Computed values

formula & symmetry & theory & bulk elastic modulus [GPa] \\
\hline
Zr4CrFe3 & P4/mmm & PET-OMat-S (machine-learned potential) & 139 \\
Mg2HfIn & P4/mmm & MACE-MPA-0 (machine-learned potential) & 68 \\
PbLaN & P4/nmm & SevenNet-0 (machine-learned potential) & 22 \\
IrSn2 & Fm-3m & DFT-HSE06 & 133 \\